Si: silicon with 3 O and 1 H added, in charge state +1, structure c5ba0c by PBEsol → energy from the start 0.08 eV